sodium and yttrium co-doped ZnO, hexagonal BN-like polymorph with planarity enforced, 8.33% and 8.33% of cation sites respectively, fully relaxed, single Zn40Na4Y4O48 SQS
functional: DFT (r2SCAN)
remark: not checked against measurements
ΔE relative to wurtzite: 70.9 meV per formula unit

vacancy-compensated layered hexagonal Zn0.67Mg0.33O (buckling fixed at zero, 8.33 cation% Li, 4.17% of O sites vacant), fully relaxed, single Zn28Mg16Li4O46 SQS
functional: DFT (PBEsol)
remark: not checked against measurements
ΔE relative to wurtzite: 37.7 meV per formula unit